Relaxed structures from a DFT study of Ge on Si's site next to interstitial H in SiO2 (P3221)

They can include metastable forms and reference structures, such as a clean host or a free molecule. Learned potentials proposed many of the starting structures, and made any amorphous part.

A periodic cell (GeHO96Si47, charge +1), relaxed in HSE06:
145
Lattice="-12.4556 4.3147 0 -2.4911 -12.9442 0 7.4733 4.3147 10.9336" pbc="T T T"
Si -3.715 -6.345 0.012
Si -11.119 -2.053 0.003
Si -1.195 -1.992 0.035
O -4.78 -10.427 0.665
O -7.228 -6.158 0.692
O -2.259 -6.15 0.672
O -9.697 -1.805 0.71
O -4.741 -1.789 0.69
O -7.289 2.504 0.733
O -12.199 -6.066 0.799
O 0.177 -1.542 0.81
H 0.109 0.443 0.958
O -9.817 1.803 1.035
O -2.386 -11.52 1.056
O -9.717 -6.858 1.11
O -12.202 -2.476 1.117
O -7.214 -2.519 1.132
O -2.261 -2.482 1.136
O -4.775 1.817 1.098
O -4.739 -6.838 1.154
Si -3.825 -10.929 1.833
Si -6.179 -6.592 1.836
Si -1.18 -6.555 1.8
Si -8.638 -2.263 1.836
Si -3.708 -2.276 1.826
Si -11.178 2.1 1.828
Si -6.195 2.054 1.828
Si -11.096 -6.597 1.879
O -11.616 -7.966 2.539
O -6.643 -7.962 2.549
O -1.595 -7.937 2.52
O -4.185 -3.656 2.499
O -9.122 -3.63 2.538
O 0.727 -3.584 2.452
O -6.642 0.681 2.535
O -1.825 0.689 2.548
O -3.388 -9.772 2.812
O -6.081 -5.422 2.941
O -1.1 -5.392 2.914
O -6.056 3.213 2.939
O -10.961 -5.454 2.994
O -3.614 -1.152 2.988
O -8.519 -1.104 2.954
O 1.49 -1.12 2.987
Si -2.536 -8.641 3.611
Si -5.11 -4.341 3.634
Si -0.142 -4.304 3.614
Si -7.604 -8.641 3.655
Si -10.043 -4.313 3.669
Si -7.571 -0.009 3.658
Si -2.709 -0.041 3.707
Si -10.029 4.299 3.693
O -3.539 -7.583 4.279
O -8.543 -7.525 4.338
O -11.007 -3.219 4.347
O -6.011 -3.229 4.371
O -1.049 -3.207 4.364
O -8.495 1.105 4.37
O -3.63 1.056 4.429
O 1.464 1.088 4.355
O -1.654 -9.349 4.749
O -4.165 -5.064 4.723
O 0.836 -5.007 4.686
O -9.113 -4.989 4.797
O -6.629 -0.702 4.767
O -1.678 -0.69 4.752
O -9.092 3.625 4.809
O -4.199 3.592 4.78
Si -3.675 -6.433 5.41
Si 1.311 -6.353 5.435
Si -8.652 -6.378 5.469
Si -6.151 -2.065 5.476
Si -1.159 -2.039 5.469
Si -8.632 2.243 5.503
Si -3.711 2.249 5.521
Si 1.315 2.24 5.479
O -2.257 -6.167 6.122
O -9.721 -1.771 6.145
O 0.271 -1.753 6.149
O -7.215 -6.141 6.152
O -4.728 -1.795 6.187
O -7.222 2.495 6.236
O -2.253 2.504 6.157
O 2.733 2.503 6.187
O -4.738 -6.936 6.514
O 0.245 -6.8 6.56
O -7.23 -2.508 6.593
O -2.211 -2.48 6.605
O 2.737 -2.533 6.599
O 0.231 1.778 6.576
O -7.223 6.101 6.59
O -4.733 1.827 6.694
Si -6.143 -6.645 7.238
Si -1.189 -6.581 7.258
Si -3.646 -2.255 7.288
Si -8.666 -2.242 7.267
Si 1.31 -2.242 7.286
Si -1.19 2.049 7.285
Si 3.808 2.039 7.296
Si -6.169 2.076 7.379
O -4.093 -3.66 7.944
O -1.649 -7.944 7.984
O 3.297 -7.912 7.988
O 0.784 -3.606 7.959
O -1.69 0.688 7.991
O 3.33 0.681 8.015
O -4.171 4.963 7.963
O -6.638 0.707 8.101
O -5.955 -5.497 8.357
O -1.089 -5.409 8.364
O 3.91 -5.401 8.394
O -3.553 -1.132 8.448
O 1.446 -1.101 8.417
O -1.046 3.212 8.393
O 3.941 3.199 8.409
O -6.073 3.246 8.488
Si -5.036 -4.373 9.024
Si 2.357 -8.614 9.092
Si -0.151 -4.306 9.068
Si -2.602 -0.009 9.123
Si 2.366 0.016 9.125
Si -7.689 0.053 9.127
Si -5.067 4.325 9.139
Si -0.11 4.32 9.096
O -6.069 -3.265 9.636
O 1.398 -7.525 9.79
O -1.088 -3.215 9.79
O 3.811 -3.147 9.772
O -3.545 1.082 9.84
O 1.418 1.135 9.791
O -1.054 5.44 9.775
O -5.911 5.476 9.895
O -4.161 -4.981 10.228
O 0.791 -4.999 10.185
O -1.658 -0.695 10.237
O -4.099 3.626 10.215
O 0.801 3.642 10.241
O 5.789 3.674 10.239
O 3.273 -0.645 10.287
O -6.88 -0.611 10.389
Ge -6.127 -2.063 10.839
Si 1.245 -6.364 10.89
Si -1.181 -2.071 10.921
Si 1.299 2.272 10.929
Si -1.21 6.57 10.911

A periodic cell (GeHO96Si47, charge -1), relaxed in HSE06:
145
Lattice="-12.4556 4.3147 0 -2.4911 -12.9442 0 7.4733 4.3147 10.9336" pbc="T T T"
Si -6.271 -10.697 0.034
H -14.276 -5.235 -0.001
Si -1.224 -2.124 0.008
Si -6.206 -2.031 0.026
Si -8.674 -6.358 0.06
Ge -13.518 -7.694 0.647
O -7.194 -6.091 0.655
O -2.262 -6.09 0.704
O -9.742 -1.829 0.702
O -4.79 -1.774 0.739
O -7.309 2.558 0.691
O 0.117 -1.885 0.848
O -2.474 -10.803 0.871
O -5.004 -10.294 0.913
O -12.211 -6.37 0.893
O -2.351 -2.649 1.029
O -4.898 1.644 1.026
O -9.791 1.847 1.018
O -4.732 -6.82 1.132
O -12.218 -2.551 1.101
O -7.262 -2.483 1.158
O -9.613 -6.802 1.283
Si -3.752 -10.779 1.805
Si -6.168 -6.556 1.811
Si -1.184 -6.591 1.798
Si -8.7 -2.261 1.849
Si -3.7 -2.277 1.815
Si -6.256 2.032 1.787
Si -11.144 2.05 1.858
Si -11.083 -6.644 1.964
O -6.68 -7.908 2.515
O -1.672 -7.942 2.518
O -11.526 0.637 2.55
O -6.797 0.703 2.512
O -1.612 0.726 2.476
O -9.157 -3.631 2.556
O -4.209 -3.597 2.575
O -11.384 -8.029 2.78
O -6.062 -5.403 2.94
O -1 -5.436 2.921
O -3.447 -1.109 2.893
O -6.003 3.173 2.893
O -3.578 -9.723 3.021
O 1.524 -1.196 3.049
O -8.619 -1.106 2.976
O -10.997 -5.444 3.06
Si -7.585 -8.659 3.616
Si -2.595 -8.623 3.645
Si -0.045 -4.355 3.64
Si -2.514 0 3.595
Si -10.036 -4.342 3.709
Si -5.142 -4.308 3.678
Si -7.676 0.006 3.663
Si -10.033 4.282 3.724
O -3.518 -7.487 4.313
O -0.973 -3.231 4.33
O -3.478 1.062 4.333
O 1.455 1.132 4.296
O -8.552 -7.612 4.365
O -6.083 -3.217 4.397
O -8.592 1.106 4.401
O -10.925 -3.244 4.481
O -6.689 -0.682 4.734
O -1.554 -0.697 4.69
O -4.125 3.584 4.702
O -1.659 -9.299 4.777
O -9.041 -5.042 4.768
O -4.203 -5.006 4.789
O 0.859 -5.047 4.783
O -9.27 3.612 4.976
Si -1.121 -2.062 5.432
Si -3.654 2.228 5.432
Si 1.316 2.26 5.443
Si -8.637 -6.435 5.463
Si -3.661 -6.368 5.454
Si -6.177 -2.017 5.477
Si 1.356 -6.37 5.552
Si -8.696 2.234 5.554
O -7.189 -6.235 6.128
O -2.228 -6.1 6.138
O -4.724 -1.722 6.106
O -7.234 2.559 6.141
O 0.28 -1.819 6.193
O -2.257 2.487 6.188
O 2.728 2.51 6.181
O -9.71 -1.745 6.302
O -2.243 -2.494 6.502
O -4.756 1.78 6.52
O 0.242 1.767 6.545
O -4.689 -6.911 6.567
O 0.254 -6.806 6.648
O -7.208 -2.436 6.638
O -7.23 6.11 6.591
O 2.754 -2.604 6.704
Si -3.668 -2.242 7.217
Si -6.167 2.063 7.243
Si -6.119 -6.647 7.258
Si -1.197 -6.548 7.293
Si -1.167 2.023 7.283
Si 3.808 2.085 7.301
Si 1.316 -2.262 7.351
Si -8.607 -2.204 7.401
O -4.176 -3.635 7.83
O -6.725 0.717 7.898
O -1.676 -7.913 7.999
O -1.623 0.663 8.014
O -4.099 4.94 7.985
O -9.064 -3.607 8.051
O 0.768 -3.584 8.083
O 3.323 0.752 8.063
O -6.008 -5.463 8.322
O -1.131 -5.37 8.39
O -3.5 -1.121 8.359
O 1.458 -1.064 8.421
O -6.008 3.199 8.378
O -1.018 3.189 8.385
O 3.96 3.275 8.38
O 3.97 -5.397 8.546
Si -5.102 -4.295 8.988
Si 2.427 -8.613 9.137
Si -2.601 -0.023 9.109
Si -7.587 0.13 9.137
Si -5.065 4.287 9.095
Si -0.12 4.314 9.101
Si -0.208 -4.294 9.15
Si 2.363 0.049 9.153
O -6.022 -3.237 9.721
O 3.841 -3.054 9.71
O 1.517 -7.495 9.847
O -3.536 1.11 9.765
O 1.386 1.136 9.831
O -5.992 5.413 9.775
O -1.085 5.385 9.801
O -1.144 -3.203 9.868
O -4.094 -5.018 10.048
O -4.166 3.601 10.238
O 0.807 3.645 10.239
O 0.681 -5.036 10.263
O -1.715 -0.694 10.278
O 3.272 -0.597 10.317
O -6.55 -0.233 10.286
O 5.794 3.577 10.261
Si 3.779 -2.003 10.931
Si -3.686 2.223 10.917
Si -1.224 6.6 10.856

A periodic cell (GeHO96Si47, charge +1), relaxed in DD-r2SCAN (41.7% exact exchange):
145
Lattice="-12.2604 4.2471 0 -2.4521 -12.7414 0 7.3562 4.2471 10.7833" pbc="T T T"
Si -3.645 -6.219 0.017
Si -10.935 -1.99 0.004
Si -6.069 -1.982 0.001
Si -1.169 -1.934 0.036
O -4.662 -10.256 0.627
O -7.069 -6.048 0.646
O -2.182 -6.039 0.633
O -9.501 -1.77 0.663
O -4.627 -1.748 0.653
O -7.123 2.481 0.681
O -11.96 -5.973 0.754
O -12.042 2.732 0.77
H 0.161 0.434 0.959
O -2.305 -11.334 1.062
O -9.514 -6.747 1.144
O -11.967 -2.432 1.142
O -9.61 1.784 1.072
O -4.653 1.789 1.127
O -4.622 -6.727 1.176
O -7.059 -2.478 1.156
O -2.186 -2.443 1.156
Si -3.753 -10.777 1.806
Si -6.072 -6.504 1.812
Si -1.151 -6.468 1.78
Si -3.641 -2.255 1.805
Si -8.495 -2.247 1.813
Si -6.088 2.006 1.805
Si -10.992 2.051 1.812
Si -10.911 -6.512 1.86
O -1.594 -7.851 2.45
O -4.144 -3.632 2.434
O 0.695 -3.561 2.392
O -11.46 -7.878 2.472
O -6.568 -7.872 2.477
O -9.01 -3.611 2.467
O -6.572 0.636 2.46
O -1.81 0.634 2.471
O -3.364 -9.656 2.829
O -6.011 -5.371 2.94
O -1.107 -5.342 2.917
O -5.989 3.125 2.943
O -10.82 -5.406 3
O -3.58 -1.168 2.985
O -8.416 -1.125 2.954
O 1.431 -1.131 2.991
Si -7.515 -8.498 3.608
Si -2.524 -8.497 3.568
Si -5.059 -4.264 3.589
Si -9.917 -4.241 3.624
Si -0.169 -4.229 3.572
Si -7.486 -0.003 3.609
Si -9.902 4.239 3.649
Si -2.69 -0.032 3.654
O -8.44 -7.361 4.244
O -3.508 -7.413 4.19
O -10.865 -3.124 4.255
O -5.949 -3.131 4.276
O -1.064 -3.107 4.27
O -8.396 1.133 4.273
O -3.594 1.095 4.32
O 1.415 1.124 4.26
O -1.65 -9.147 4.731
O -4.124 -4.933 4.703
O 0.797 -4.879 4.669
O -6.551 -0.639 4.74
O -1.677 -0.627 4.731
O -8.993 -4.863 4.771
O -8.979 3.616 4.786
O -4.156 3.591 4.757
Si -3.603 -6.298 5.342
Si -8.504 -6.249 5.396
Si 1.301 -6.226 5.368
Si -6.044 -2 5.403
Si -1.131 -1.976 5.398
Si -8.488 2.235 5.43
Si -3.642 2.244 5.444
Si 1.306 2.237 5.41
O -2.171 -6.056 6.004
O -7.053 -6.041 6.027
O -9.523 -1.738 6.028
O 0.311 -1.719 6.032
O -2.177 2.47 6.039
O -4.607 -1.756 6.065
O -7.063 2.463 6.109
O 2.737 2.472 6.072
O -4.611 -6.816 6.472
O 0.288 -6.69 6.517
O -7.07 -2.46 6.544
O 0.271 1.755 6.527
O -7.061 6.012 6.542
O 2.739 -2.49 6.552
O -2.131 -2.434 6.557
O -4.616 1.794 6.63
Si -6.034 -6.556 7.141
Si -1.159 -6.493 7.164
Si -8.519 -2.223 7.173
Si -3.579 -2.236 7.191
Si 1.299 -2.223 7.191
Si -1.163 1.999 7.189
Si 3.763 1.991 7.202
Si -6.061 2.024 7.273
O -1.651 -7.855 7.841
O 3.225 -7.826 7.845
O -4.054 -3.64 7.795
O 0.749 -3.583 7.82
O -1.688 0.64 7.849
O -4.126 4.849 7.819
O 3.255 0.634 7.872
O -6.562 0.661 7.952
O -5.898 -5.441 8.283
O -1.099 -5.357 8.293
O 3.815 -5.35 8.321
O 1.392 -1.113 8.34
O -1.062 3.129 8.318
O 3.856 3.114 8.34
O -3.528 -1.148 8.371
O -5.999 3.162 8.401
Si -4.989 -4.297 8.9
Si -0.178 -4.23 8.95
Si 2.294 -8.472 8.973
Si -2.593 -0.003 9.001
Si 2.302 0.02 9.003
Si -7.596 0.056 9.005
Si -5.016 4.266 9.011
Si -0.14 4.257 8.974
O -5.989 -3.165 9.474
O 1.35 -7.358 9.62
O -1.1 -3.115 9.624
O 3.732 -3.058 9.616
O 1.373 1.16 9.628
O -1.066 5.398 9.611
O -3.522 1.113 9.667
O -5.853 5.438 9.713
O -4.124 -4.858 10.12
O 0.751 -4.871 10.091
O -1.664 -0.637 10.14
O -4.062 3.622 10.117
O 0.763 3.63 10.138
O 5.675 3.668 10.142
O 3.201 -0.593 10.181
O -6.783 -0.564 10.269
Si 1.236 -6.235 10.746
Ge -6.022 -2 10.691
Si -1.152 -2.008 10.778
Si -1.178 6.499 10.764

A periodic cell (GeHO96Si47, charge -1), relaxed in DD-r2SCAN (41.7% exact exchange):
145
Lattice="-12.2604 4.2471 0 -2.4521 -12.7414 0 7.3562 4.2471 10.7833" pbc="T T T"
Si -6.17 -10.498 0.032
Si -3.617 -6.195 0.002
H -13.936 -5.077 0.034
Si -6.097 -1.969 0.017
Si -8.533 -6.222 0.051
Ge -13.307 -7.555 0.632
O -7.045 -5.986 0.601
O -9.544 -1.783 0.645
O -7.123 2.519 0.616
O -2.184 -5.964 0.673
O -4.666 -1.734 0.678
O -4.877 -10.09 0.841
O -12.089 2.358 0.775
O -2.382 -10.582 0.906
O -11.982 -6.283 0.856
O -2.268 -2.623 1.047
O -9.566 1.839 1.045
O -4.619 -6.7 1.149
O -11.981 -2.507 1.11
O -4.759 1.617 1.071
O -7.104 -2.426 1.173
O -9.419 -6.681 1.293
Si -3.687 -10.595 1.777
Si -6.068 -6.466 1.778
Si -1.147 -6.496 1.774
Si -3.633 -2.26 1.78
Si -8.554 -2.232 1.815
Si -10.943 2.003 1.828
Si -6.145 1.984 1.759
Si -10.889 -6.553 1.946
O -6.602 -7.821 2.431
O -1.674 -7.842 2.444
O -6.728 0.662 2.434
O -1.614 0.701 2.39
O -9.033 -3.601 2.477
O -4.185 -3.574 2.49
O -11.336 0.594 2.492
O -11.202 -7.934 2.731
O -6.009 -5.351 2.931
O -0.983 -5.383 2.923
O -3.41 -1.124 2.879
O -5.95 3.098 2.888
O -3.56 -9.587 3.02
O 1.475 -1.196 3.03
O -8.519 -1.116 2.965
O -10.845 -5.377 3.051
Si -2.499 0.016 3.53
Si -7.5 -8.511 3.558
Si -2.585 -8.47 3.594
Si -0.052 -4.272 3.595
Si -5.103 -4.231 3.62
Si -7.597 0.02 3.607
Si -9.902 -4.252 3.656
Si -9.899 4.222 3.674
O -3.494 -7.316 4.216
O -0.977 -3.124 4.216
O -3.455 1.097 4.218
O 1.415 1.165 4.192
O -8.443 -7.43 4.261
O -6.025 -3.114 4.293
O -8.499 1.143 4.297
O -10.771 -3.124 4.379
O -1.654 -9.101 4.739
O -8.921 -4.901 4.743
O -4.168 -4.874 4.75
O -6.623 -0.616 4.704
O -1.551 -0.627 4.651
O -4.092 3.581 4.669
O 0.828 -4.899 4.778
O -9.164 3.6 4.952
Si -1.097 -1.995 5.345
Si -3.591 2.223 5.345
Si -8.487 -6.294 5.386
Si -3.596 -6.228 5.373
Si -6.078 -1.949 5.395
Si 1.311 2.259 5.359
Si 1.352 -6.229 5.488
Si -8.563 2.226 5.477
O -7.029 -6.119 6.004
O -2.149 -5.985 6.005
O -4.615 -1.672 5.974
O -7.091 2.523 6.018
O 0.31 -1.784 6.073
O -2.18 2.454 6.055
O 2.733 2.487 6.054
O -9.511 -1.7 6.207
O -2.177 -2.451 6.431
O -4.569 -6.784 6.513
O 0.285 1.748 6.48
O -4.645 1.75 6.453
O -7.07 6.021 6.533
O 0.29 -6.691 6.595
O 2.743 -2.566 6.642
O -7.047 -2.396 6.582
Si -3.61 -2.211 7.104
Si -6.066 2.009 7.133
Si -6.012 -6.556 7.156
Si -1.175 -6.459 7.182
Si 1.296 -2.25 7.248
Si -1.138 1.973 7.17
Si 3.759 2.036 7.196
Si -8.45 -2.188 7.316
O -4.157 -3.594 7.674
O -6.648 0.666 7.743
O -1.682 -7.827 7.832
O -4.061 4.825 7.826
O -8.937 -3.588 7.915
O 0.722 -3.571 7.932
O -1.617 0.612 7.853
O 3.241 0.702 7.905
O -5.942 -5.412 8.252
O -1.162 -5.321 8.305
O -3.475 -1.13 8.27
O 1.401 -1.086 8.34
O -5.941 3.107 8.292
O -1.034 3.101 8.298
O 3.871 3.188 8.303
O 3.915 -5.358 8.491
Si -5.05 -4.219 8.858
Si 2.362 -8.475 9.017
Si -0.254 -4.221 9.021
Si -2.589 -0.011 8.972
Si 2.299 0.046 9.019
Si -7.459 0.121 9.019
Si -5.019 4.225 8.957
Si -0.148 4.248 8.961
O -5.96 -3.161 9.58
O 3.788 -2.995 9.577
O -3.499 1.152 9.577
O -1.098 5.341 9.618
O -5.94 5.371 9.578
O 1.463 -7.332 9.671
O -1.166 -3.097 9.687
O 1.341 1.153 9.664
O -4.031 -4.888 9.921
O -6.389 -0.168 10.144
O -4.132 3.6 10.128
O 0.775 3.634 10.115
O 0.61 -4.916 10.163
O -1.716 -0.626 10.167
O 3.208 -0.56 10.187
O 5.676 3.562 10.166
Si -1.179 6.527 10.691
Si -3.618 2.224 10.756
Si 6.161 2.168 10.78
